Calculated properties

CePu4Co3 (P4/mbm) by r²SCAN → colour CIELAB (L*) 82, colour CIELAB (a*) 1, colour CIELAB (b*) 0.00, colour CIELAB (C*) 1
W2NiRh (Pmm2) by r²SCAN → colour CIELAB (L*) 79, colour CIELAB (a*) 1, colour CIELAB (b*) 1, colour CIELAB (C*) 1
ScMgZrCu (P4mm) by r²SCAN → colour CIELAB (L*) 81, colour CIELAB (a*) 3, colour CIELAB (b*) -1, colour CIELAB (C*) 4
HfNi3 (R-3m) by r²SCAN → colour CIELAB (L*) 81, colour CIELAB (a*) 0.00, colour CIELAB (b*) -3, colour CIELAB (C*) 3
Sr3Mn2RhO9 (P-3m1) by r2SCAN+U → colour CIELAB (L*) 57, colour CIELAB (a*) 10, colour CIELAB (b*) 12, colour CIELAB (C*) 16
Sc8PtGa2 (C2/m) by r²SCAN → colour CIELAB (L*) 77, colour CIELAB (a*) 2, colour CIELAB (b*) 7, colour CIELAB (C*) 7
MgNiIrIn (F-43m) by r²SCAN → colour CIELAB (L*) 80, colour CIELAB (a*) 0.00, colour CIELAB (b*) 7, colour CIELAB (C*) 7
NbMoRhPt (Pmmm) by r²SCAN → colour CIELAB (L*) 84, colour CIELAB (a*) -2, colour CIELAB (b*) 2, colour CIELAB (C*) 3
SrPdZn2Ge (Imm2) by r²SCAN → colour CIELAB (L*) 81, colour CIELAB (a*) -2, colour CIELAB (b*) 1, colour CIELAB (C*) 3
MnCoAs (P-62m) by r²SCAN → colour CIELAB (L*) 77, colour CIELAB (a*) 0.00, colour CIELAB (b*) 0.00, colour CIELAB (C*) 1
Sr3Pd3Zn2 (Cmcm) by r²SCAN → colour CIELAB (L*) 79, colour CIELAB (a*) -1, colour CIELAB (b*) 9, colour CIELAB (C*) 9
AuSn4Te2Se (P2/m) by r2SCAN+rVV10 → colour CIELAB (L*) 86, colour CIELAB (a*) -1, colour CIELAB (b*) 0.00, colour CIELAB (C*) 1
ZrRh4Zn2Ge (P4/mmm) by r²SCAN → colour CIELAB (L*) 78, colour CIELAB (a*) -2, colour CIELAB (b*) -1, colour CIELAB (C*) 2
Ca2CuAg (P4/mmm) by r²SCAN → colour CIELAB (L*) 84, colour CIELAB (a*) -4, colour CIELAB (b*) 19, colour CIELAB (C*) 19
Mg2Ir2Ge (Immm) by r²SCAN → colour CIELAB (L*) 75, colour CIELAB (a*) 0.00, colour CIELAB (b*) 8, colour CIELAB (C*) 8
La2Au4InSn3 (P-4m2) by r²SCAN → colour CIELAB (L*) 79, colour CIELAB (a*) 3, colour CIELAB (b*) 1, colour CIELAB (C*) 3
MgIn3Ga3 (R-3) by r²SCAN → colour CIELAB (L*) 96, colour CIELAB (a*) 0.00, colour CIELAB (b*) 0.00, colour CIELAB (C*) 0.00
Ni3Sn4 (C2/m) by r²SCAN → colour CIELAB (L*) 79, colour CIELAB (a*) 1, colour CIELAB (b*) 4, colour CIELAB (C*) 4
Nb5B2P (I4/mcm) by r²SCAN → colour CIELAB (L*) 77, colour CIELAB (a*) 1, colour CIELAB (b*) 2, colour CIELAB (C*) 3
V3Fe4Ga (R-3m) by r²SCAN → colour CIELAB (L*) 75, colour CIELAB (a*) 3, colour CIELAB (b*) -4, colour CIELAB (C*) 5
Pd2Te3 (R-3m) by r2SCAN+rVV10 → colour CIELAB (L*) 91, colour CIELAB (a*) -1, colour CIELAB (b*) 5, colour CIELAB (C*) 5
Hf3Ag2 (I4/mmm) by r²SCAN → colour CIELAB (L*) 79, colour CIELAB (a*) 2, colour CIELAB (b*) 3, colour CIELAB (C*) 4
V2W (Fd-3m) by r²SCAN → colour CIELAB (L*) 83, colour CIELAB (a*) -3, colour CIELAB (b*) 1, colour CIELAB (C*) 4
CaCoNiAs2 (I-4m2) by r²SCAN → colour CIELAB (L*) 75, colour CIELAB (a*) 1, colour CIELAB (b*) 8, colour CIELAB (C*) 8
ordered Mg3In0.25Ga0.75 (P4/mmm) by r²SCAN → colour CIELAB (L*) 92, colour CIELAB (a*) 2, colour CIELAB (b*) 0.00, colour CIELAB (C*) 2
DyNi10Si2 (P4/nmm) by r²SCAN → colour CIELAB (L*) 82, colour CIELAB (a*) 0.00, colour CIELAB (b*) 1, colour CIELAB (C*) 1
Nb3Se3S (P6_3/m) by r²SCAN → colour CIELAB (L*) 72, colour CIELAB (a*) -3, colour CIELAB (b*) 7, colour CIELAB (C*) 8
Pt5ZnAs (P4/mmm) by r²SCAN → colour CIELAB (L*) 86, colour CIELAB (a*) 0.00, colour CIELAB (b*) 1, colour CIELAB (C*) 2
Y5Au2Sn (I4/mcm) by r²SCAN → colour CIELAB (L*) 74, colour CIELAB (a*) 5, colour CIELAB (b*) 7, colour CIELAB (C*) 9
V2WRu5 (Pbam) by r²SCAN → colour CIELAB (L*) 85, colour CIELAB (a*) 0.00, colour CIELAB (b*) 0.00, colour CIELAB (C*) 0.00
La3AgAl3Ge2 (P-62m) by r²SCAN → colour CIELAB (L*) 80, colour CIELAB (a*) -2, colour CIELAB (b*) 2, colour CIELAB (C*) 3
Ba2ZnInN (P2_1/m) by r2SCAN+rVV10 → colour CIELAB (L*) 70, colour CIELAB (a*) -11, colour CIELAB (b*) 10, colour CIELAB (C*) 15